{"formula": "ZrC12", "sg": "Fm-3m", "xc": "DFT (PBEsol)", "formation energy per atom [eV/atom]": 2.1}
{"formula": "Mn3MgCa2", "sg": "Ama2", "xc": "DFT (PBE)", "formation energy per atom [eV/atom]": 0.3}